Computed values

Task: estimate the rev-vdW-DF2 result for MoSSeTe2W [P3m1, No. 156].
Answer: volume 22.0 Å³/atom

Q: What does DFT-LDA give for CaPd2Si2 [I4/mmm, No. 139] (at a pressure of 6 GPa)?
A: The volume is 16.0 Å³/atom.

Q: What does GFN1-xTB (tight binding) give for AsB4N3 [Imm2, No. 44] (remark: doubtful: it relaxed to a cell whose proportions differ from the given one's by over 8%)?
A: The volume is 10.3 Å³/atom.

Q: What does GGA-PBEsol give for CdCu4S8Sn2Zn [P-42m, No. 111]?
A: The volume is 20.1 Å³/atom.